{"compound": "Cr4Ge4Zr3", "space_group": "I4/mmm", "system": "double counting: fixed, kelvin: 600", "method": "PBEsol+DMFT at 600 K with a fixed double counting, paramagnetic", "paramagnet's gap by DMFT [eV]": 0.0, "mass enhancement by DMFT": 2.2, "electronic heat capacity coefficient γ by DMFT, per formula unit [mJ/(mol K²)]": 94.6, "paramagnet's largest lasting local moment along one axis by DMFT [μB]": 1.2, "largest instantaneous local moment along one axis by DMFT [μB]": 2.34}